compound; symmetry; functional; bulk elastic modulus [GPa]
ZnSbAs2; Cm; PET-OMAD-S (machine-learned potential); 63
Ag2 Hg1 Pb1 S1 Te3; Cm; DFT-PBEsol; 45
S1 Te3 Tl2 Y2; Cm; DFT-PBEsol; 36
Al5 As3 Ga2 P4; R3m; DFT-PBEsol; 80
In1 V2; I4/mmm; PET-MAD-S 1.6 (machine-learned potential); 142
At6 F3 La1 Sc2; Cm; HSE06+D3(BJ); 35
Mg1 N1 Sc1 Zr2; P4/mmm; SG4; 122
CdZn4S3Se2; R3m; DFT-PBEsol; 68
Cu1 Ir2 Zn5; I4/mmm; DFT-PBEsol; 179
Ca2 Ir2 Si1 Zn1; P4mm; DFT-PBEsol; 64
Co1 Mo2 Nb3; P4/mmm; hybrid DFT (HSE06); 223
Cd7Se6Te; R3m; MACE-MPA-0 (machine-learned potential); 38
Ni2 Pd1 Sn1; Cmcm; DFT-PBEsol; 185
As1 Bi1 In2; I4̄2d; DFT-PBEsol; 44
Cu2GeS3; Cmc21; PET-MAD-S 1.6 (machine-learned potential); 78
luzonite (Cu₃AsS₄); -; PET-OMAD-S (machine-learned potential); 82